r²SCAN predicts that the (100) surface of BaCuBiAs (P4/nmm) (10.9 Å film) (remark: doubtful: it includes the strain energy of another functional's geometry) has a surface energy of 0.58 J/m2.
MS-B86bl predicts that the (110) surface plane of tetragonal Mg2SeTe (I-42d) (t_film = 8.8 Å) (remark: doubtful: it includes the strain energy of another functional's geometry) has a surface energy of 0.35 J/m2.
WC predicts that the (100) surface of Ba2MgS2I2 (I4/mmm) (5.0 Å film) (remark: doubtful: it includes the strain energy of another functional's geometry) has a surface energy of 0.43 J/m2.
PET-OMat-S (machine-learned potential) predicts that the (110) surface plane of tetragonal RuMnNbTi (P4mm) (t_film = 15.0 Å) has a surface energy of 2.45 J/m2.